[DFT (PBEsol)] MgSO4 (Pmn21), Vac_O (q = 0) (site 2 of 3), 24-atom supercell, referenced to the pure elements: formation energy = 2.8 eV
[HSE06 hybrid DFT] MgNbPd6 (P4/mmm), Vac_Mg (q = 0), 32-atom supercell: density of states N(E) averaged over approximately EF ± 0.4 eV = 0.418 states/eV per atom